First-principles data

At the r2SCAN+U level, CaFe2O4 (Fd-3m) shows a net magnetization of 0.00 μ_B/atom.

At the r2SCAN+rVV10 level, HgZn4S5 (R3m) shows a net magnetization of 0.00 μ_B/atom.

At the DFT (r2SCAN) level, Ba2P2Se6 (P21/c) shows a net magnetization of 0.00 μ_B/atom.

According to DFT (r2SCAN), Ti2La2O7 (C2/m) has a net magnetization of 0.00 μ_B/atom.

According to r2SCAN+rVV10, Mg4Se3S (R3m) has a net magnetization of 0.00 μ_B/atom.

According to r2SCAN+rVV10, delta-GaSe (P63mc) has a net magnetization of 0.00 μ_B/atom.

At the r2SCAN+U level, calcite-type CrBO3 (remark: the magnetic order is undecided) shows a net magnetization of 0.60 μ_B/atom.

According to r2SCAN+U, Cu6Mn9O20 (C2/m) has a net magnetization of 0.83 μ_B/atom.